First-principles data

ZrSi deposited on Si(110), with Sb segregation was studied in r2SCAN with HSE06 band edges (remark: this method failed its lab check), where its barrier height ΦBn equals 0.23 eV and its barrier height ΦBp equals 0.89 eV. a tetragonal Na₃PaF₈(001)/orthorhombic MoO₃(100) junction was studied in r2SCAN+rVV10, where its W_sep equals 0.16 J/m2, its smallest cross-interface atomic separation equals 2.63 Å and its dipole-induced potential shift at the interface equals -0.35 eV. Within r2SCAN+rVV10 with HSE06 band edges, R3m BaTiO3(11-20) on P42/mnm SnO2(100) is found to have a valence band lineup (BaTiO₃ measured from SnO₂) of 0.46 eV and a conduction band lineup (BaTiO₃ measured from SnO₂) of 1.27 eV. Within r2SCAN+rVV10, a hexagonal V₂AlC(0001)/tetragonal Ga₂AsP(100) [zincblende (110)] junction (remark: this method failed a lab check: work of separation) is found to have a W_sep of 3.20 J/m2. Within r2SCAN+rVV10, F-43m SiGe(110) on Ia-3 Dy2O3(110) is found to have a W_sep of 1.88 J/m2, a smallest cross-interface atomic separation of 1.68 Å and a dipole-induced potential shift at the interface of 2.48 eV. PtCoO2 on GaAs(001) was studied in r2SCAN with HSE06 band edges (remark: this method failed its lab check), where its barrier height ΦBn equals 1.26 eV and its barrier height ΦBp equals -0.03 eV. Within r2SCAN, a crystalline HfZrN₂ gate on amorphous HfSiO₄, interfacial oxygen 2 nm⁻² (remark: a learned potential made the glass; this method failed its lab check) is found to have an effective work function of 3.888 eV. Within r2SCAN+rVV10, an orthorhombic Co₂Si(001)/orthorhombic TiSi(110) junction is found to have a W_sep of 4.29 J/m2, a smallest cross-interface atomic separation of 2.13 Å and a Φ(Co₂Si) − Φ(TiSi) of 0.45 eV. Within r2SCAN+rVV10, Au(001) on polar orthorhombic hafnia-type ZrO₂(100) (remark: this method failed a lab check: a work of adhesion's change between two substrates) is found to have a W_sep of 0.66 J/m2, an interfacial work of adhesion (bounded above by 2γ of the metal) of 0.66 J/m2 and a Young–Dupré contact angle of 122 degrees. Ba0.5Sr0.5Sn0.5Ti0.5O3/Ba0.5Sr0.5Hf0.75Ti0.25O3 on Ba0.5Sr0.5Sn0.5Ti0.5O3(001) was studied in a dielectric-dependent hybrid + SOC, where its valence band lineup (Ba₀.₅Sr₀.₅Sn₀.₅Ti₀.₅O₃ measured from Ba₀.₅Sr₀.₅Hf₀.₇₅Ti₀.₂₅O₃) equals 0.093 eV, its theoretical bandgap of Ba₀.₅Sr₀.₅Sn₀.₅Ti₀.₅O₃ equals 5.092 eV and its theoretical bandgap of Ba₀.₅Sr₀.₅Hf₀.₇₅Ti₀.₂₅O₃ equals 4.663 eV. a hexagonal Pm(0001)/cubic AlP(110) junction was studied in r2SCAN+rVV10 (remark: this method failed a lab check: work of separation), where its W_sep equals 2.36 J/m2. Within r2SCAN+rVV10 with HSE06 band edges, rhombohedral NaInSe₂(101̄1) covered by trigonal La₂O₃(011̄1) is found to have a valence band lineup (La₂O₃ measured from NaInSe₂) of -0.66 eV and a conduction band lineup (La₂O₃ measured from NaInSe₂) of 2.84 eV. Within r2SCAN+rVV10, a tetragonal BaSe₃(001)/SiO₂(001) [P4₁2₁2] junction is found to have a smallest cross-interface atomic separation of 2.28 Å and a dipole-induced potential shift at the interface of -1.87 eV. a hexagonal ZrTe(101̄1)/tetragonal LaOF(101) junction was studied in r2SCAN+rVV10 (remark: this method failed a lab check: work of separation), where its W_sep equals 1.20 J/m2. Within r2SCAN+rVV10, Fm-3m K2Te(110) on P-4m2 Si3Ge(112) [diamond structure (110)] is found to have a W_sep of 0.70 J/m2, a smallest cross-interface atomic separation of 2.60 Å and a dipole-induced potential shift at the interface of -2.39 eV. Mo(110) on Sr-ended SrHfO3(101) (orthorhombic perovskite structure) was studied in r2SCAN+rVV10 (remark: this method failed a lab check: a work of adhesion's change between two substrates), where its W_sep equals 1.09 J/m2, its interfacial work of adhesion (bounded above by 2γ of the metal) equals 1.09 J/m2 and its Young–Dupré contact angle equals 133 degrees. a hexagonal Pr(0001)/rhombohedral MoS₂(0001) junction was studied in r2SCAN+rVV10 (remark: this method failed a lab check: work of separation), where its W_sep equals 1.48 J/m2. Within r2SCAN+rVV10, I4/mmm Ba2HfS4(110) on P-3m1 Ag2BaS2(10-11) is found to have a W_sep of 0.60 J/m2, a smallest cross-interface atomic separation of 2.47 Å and a dipole-induced potential shift at the interface of 0.87 eV. Within r2SCAN+rVV10 with HSE06 band edges, Fm-3m CrN(100) on P4/nmm SrHCl(001) is found to have a valence band lineup (CrN measured from SrHCl) of 2.58 eV and a conduction band lineup (CrN measured from SrHCl) of -0.84 eV. a MoTe₂/GaS heterobilayer was studied in r2SCAN+rVV10 with HSE06 band edges, where its conduction band lineup (MoTe₂ measured from GaS) equals -0.179 eV. Within r2SCAN+rVV10 with HSE06 band edges, cubic ZnSe(110) covered by tetragonal CuInS₂(110) (remark: this method missed its lab check) is found to have a conduction band lineup (CuInS₂ measured from ZnSe) of -0.79 eV. a Bi₃Ba gate on amorphous HfO₂ was studied in r2SCAN (remark: a learned potential made the glass), where its work function of the separated electrode equals 2.379 eV and its rigid work of separation equals 1.528 J/m2. Within r2SCAN with HSE06 band edges, Ni₂B deposited on O-terminated diamond(111) (remark: this method failed its lab check) is found to have a barrier height ΦBn of 2.28 eV and a barrier height ΦBp of 3.01 eV. Within r2SCAN+rVV10, P-3m1 CaMg2Sb2(0001) on F-43m AlP(110) is found to have a W_sep of 0.87 J/m2, a smallest cross-interface atomic separation of 2.47 Å and a dipole-induced potential shift at the interface of -1.33 eV. Within r2SCAN with HSE06's opening, amorphous SiO₂/largely crystalline HfO₂ with a mixed oxide layer of 50% Ti and 50% U (remark: a learned potential made the glass) is found to have a theoretical slab band-gap energy of 2.845 eV. Experimentally, Ta on C (diamond) has a Schottky barrier for holes of 0.8 eV ((001) face, hydrogen-terminated surface, I-V). Within r2SCAN with HSE06 band edges, Ta on diamond(001) (remark: this method failed its lab check) is found to have a barrier height ΦBn of 4.00 eV and a barrier height ΦBp of 1.29 eV. the junction between Ba₀.₅Sr₀.₅Zr₀.₂₅Ti₀.₇₅O₃ and LaAl₀.₅In₀.₅O₃, coherently strained to (001)-oriented SrTiO₃ was studied in a dielectric-dependent hybrid + SOC, where its valence band lineup (Ba₀.₅Sr₀.₅Zr₀.₂₅Ti₀.₇₅O₃ measured from LaAl₀.₅In₀.₅O₃) equals 0.317 eV, its theoretical bandgap of Ba₀.₅Sr₀.₅Zr₀.₂₅Ti₀.₇₅O₃ equals 3.615 eV and its theoretical bandgap of LaAl₀.₅In₀.₅O₃ equals 6.431 eV. a cubic HoAs(100)/orthorhombic RuGa₂(010) Schottky contact was studied in r2SCAN+rVV10 with HSE06 band edges (remark: this method failed a lab check: a barrier's change between two metals on one substrate; 4f levels left out), where its barrier height ΦBn equals 0.76 eV and its barrier height ΦBp equals -0.17 eV. CoAl(110) on TaB(101) was studied in r2SCAN+rVV10, where its W_sep equals 4.07 J/m2, its interfacial work of adhesion (bounded above by 2γ of the metal) equals 4.07 J/m2, its Young–Dupré contact angle equals 59 degrees and its film–substrate separation equals 1.68 Å. Within r2SCAN+rVV10, an orthorhombic CaZrO₃(010)/cubic Pd(100) junction (remark: it rests on a soft mode; an idealized interface; this method failed its lab check) is found to have an inverse interfacial capacitance density in the static limit of 0.3 m²/F and a ΔEOT (relaxed ions) of 0.1 Å. a cubic CoSi(110)/cubic Ag₃PO₄(110) junction was studied in r2SCAN+rVV10 (remark: this method failed a lab check: work of separation), where its W_sep equals 2.06 J/m2. trigonal HfS₂(0001) covered by orthorhombic MgTi₂O₅(001) was studied in r2SCAN+rVV10 with HSE06 band edges, where its valence band lineup (MgTi₂O₅ measured from HfS₂) equals 0.54 eV and its conduction band lineup (MgTi₂O₅ measured from HfS₂) equals 3.15 eV.